Calculated properties

Task: estimate the HSE06 result for monoclinic Al5In2P2As5 [No. 8].
Answer: calculated maximum bandgap in the neighbourhood of the Fermi energy 1.685 eV and calculated HOMO-LUMO energy gap ΔEHL 1.685 eV

Q: What does PBEsol give for an arsenic substitutional on sulfur (As_S) (next to 3 Cd and 1 Mg) in trigonal ordered Mg0.5Cd0.5S0.5Se0.5 [No. 156] (1/8 substitution) (remark: doubtful: the moment doesn't fit the electron count, so bands are partly filled on this k-mesh)?
A: The total spin moment per cell is 0.776 μB and the maximum local spin moment is 0.262 μB.

Q: What does PBEsol give for Cd substituting for Ga (4-fold site) in Ca2Ga2O5 [Ima2] (12.5% Cd)?
A: The calculated maximum bandgap in the neighbourhood of the Fermi energy is 2.440 eV and the calculated HOMO-LUMO energy gap ΔEHL is 0.000 eV.

Task: estimate the rev-vdW-DF2 result for the (110) surface of monoclinic intermetallic Sc8RuCu2 [No. 12] (13.4 Å slab).
Answer: density of electronic states g(E) within roughly 0.2 eV on either side of the Fermi level 1.090 states/eV per atom

Q: What does optB86b-vdW give for a zirconium substitutional on lanthanum (Zr_La) in orthorhombic lanthanum copper oxide LaCuO3 [No. 40] (1/8 substitution) (remark: doubtful: it includes the strain energy of another functional's geometry)?
A: The substitution energy E_sub is -0.5 eV.

Task: estimate the r2SCAN result for the (110) surface of orthorhombic barium palladium sulfide BaPdS2 [No. 63] (11.3 Å slab).
Answer: conduction band minimum below the vacuum level 2.8 eV

Q: What does PBEsol give for LaPtNi4 [Cmmm]?
A: The cell volume per atom is 15 Å³/atom.

Task: estimate the B3PW91 result for monoclinic SnGe2SSe5 [No. 8] (remark: doubtful: it includes the strain energy of another functional's geometry).
Answer: ΔH_mix relative to Sn3SSe5 (P31m) and Ge3SSe5 (P31m) 12.85 meV atom⁻¹

Q: What does PBEsol give for Ge substituting for O in rock-salt CaO [Fm-3m] (6.25% Ge)?
A: The total spin moment per cell is 2 μB and the maximum local spin moment is 0.791 μB.

Task: estimate the r2SCAN result for the (11-20) surface of rhombohedral ordered In0.25Ga0.75P0.25As0.75 [No. 160] (4.0 Å slab).
Answer: ionisation energy 5.5 eV

Q: What does TM give for triclinic cadmium magnesium zinc sulfide Cd4MgZnS6 [No. 1] (remark: doubtful: it includes the strain energy of another functional's geometry)?
A: The heat of formation is -0.8 eV/atom.

Q: What does r2SCAN give for an antimony substitutional on tin (Sb_Sn) in triclinic intermetallic La8CuSn2 [No. 2] (1/6 substitution)?
A: The density of electronic states g(E) within roughly 0.4 eV on either side of the Fermi level is 1.068 states/eV per atom.

Task: estimate the r²SCAN+rVV10 result for monoclinic niobium cobalt silicide Nb2CoSi2 [No. 12].
Answer: heat of formation -0.7 eV/atom

Q: What does PBEsol give for the (001) surface of tetragonal hafnium iron germanide HfFe4Ge6 [No. 121] (4.3 Å slab)?
A: The surface energy is 1.8 J/m².

Task: estimate the HSE06 result for tetragonal intermetallic LaRhGa [No. 129].
Answer: calculated energy band gap 0.0 eV

Q: What does PBEsol give for tetragonal intermetallic Nb5Mo4Cu [No. 123]?
A: The density of electronic states g(E) within roughly 0.2 eV on either side of the Fermi level is 0.741 states/eV per atom, the G_VRH is 79.60 GPa, the polycrystalline Young's modulus (Hill) is 213.0 GPa, the single-crystal elastic constant C11 is 368.4 GPa, the single-crystal elastic constant C12 is 156.8 GPa and the single-crystal elastic constant C13 is 145.4 GPa.